Q: What does HSE give for the (101) surface of PtIn2 (I4/mcm) (6.4 Å film) (remark: doubtful: it includes the strain energy of another functional's geometry)?
A: The surface energy is 0.83 J/m².

Q: What does HSE give for the Fe5Ir (101) surface (P4/mmm) (t_film = 10.7 Å) (remark: doubtful: it includes the strain energy of another functional's geometry)?
A: The surface energy is 2.23 J/m².

Task: estimate the PET-OMat-S (machine-learned potential) result for the Sc4Ag2InAl (10-10) surface (R-3m) (t_film = 5.6 Å).
Answer: surface energy 1.16 J/m²

Task: estimate the MACE-MPA-0 (machine-learned potential) result for the TiVWMn (110) surface (F-43m) (t_film = 10.6 Å).
Answer: surface energy 2.33 J/m²

Q: What does GGA-PBEsol give for the MoInO4 (001) surface (P2_1/c) (t_film = 7.3 Å)?
A: The surface energy is 0.40 J/m².

Task: estimate the r²SCAN result for the LaCoIrGe2 (100) surface (I-4m2) (t_film = 4.1 Å).
Answer: surface energy 1.42 J/m²

Q: What does BLYP give for the SrPt2In2 (110) surface (C2/m) (t_film = 12.1 Å) (remark: doubtful: it includes the strain energy of another functional's geometry)?
A: The surface energy is 0.48 J/m².

Task: estimate the r²SCAN result for the MoNi5 (10-10) surface (P-62m) (t_film = 15.1 Å).
Answer: surface energy 2.67 J/m²

Q: What does GGA-PBEsol give for the Fe8Zn (100) surface (I4/mmm) (t_film = 8.4 Å)?
A: The surface energy is 2.92 J/m².

Task: estimate the DFT-LDA result for a (101) slab of Li2O (lithia) (P4_2/mnm) (t_film = 10.0 Å) (remark: doubtful: it includes the strain energy of another functional's geometry).
Answer: surface energy 0.97 J/m²

Q: What does HSE give for the In2Sn7 (10-10) surface (P-31m) (t_film = 19.7 Å) (remark: doubtful: it includes the strain energy of another functional's geometry)?
A: The surface energy is 0.40 J/m².

Q: What does rMS-RPBEl give for the (110) surface of Ti3Ir (Fm-3m) (11.0 Å film) (remark: doubtful: it includes the strain energy of another functional's geometry)?
A: The surface energy is 2.08 J/m².